{"formula": "IrRu₃Ti₄", "sg": "#47", "xc": "r2SCAN", "absorption of a small sphere in water (400 to 700 nm) [μm²/μm³]": 6.8, "absorption of a small sphere in water (700 to 1350 nm) [μm²/μm³]": 3.6}
{"formula": "Ge₆Ni₇Sc₄", "sg": "#229", "xc": "r2SCAN", "formation energy [eV/atom]": -0.7}